{"formula": "Ge_2Si≡Ge• near SiO₂ on relaxed Si₀.₂₅Ge₀.₇₅(001)", "case": "0.5 Å into the Si0.25Ge0.75 from interface 2, total charge 0, reaction: Ge• + H2O → Ge-OH + H", "xc": "LC-ωPBE", "remark": "one path at one site in one model; the released atom ends up bonded, not free; an end point may not be fully relaxed; the path dips below its end; not checked against measurements", "E_FS − E(DB⁰) − E(H₂O, gas) [eV]": 1.66}